DFT results

| formula | case | experimental value | functional | remark | density of states N(E) averaged over approximately E_F ± 0.2 eV [states/eV per atom] | spin polarisation near the Fermi level [%] | maximum spin magnetic moment on a single atom [μB] | average in-plane normal stress (+ tensile, − compressive) [GPa] |
|---|---|---|---|---|---|---|---|---|
| CsCl-type MnPd | biaxially strained by +2.4% in the (001) plane | unstrained MnPd (CuAuI type, P4/mmm): ordered moment = 4.4 μB (for Mn, 298 K, neutron diffraction) | hybrid DFT (HSE06) | not the ground state | 0.299 | -21.39 | 4.480 | 1.201 |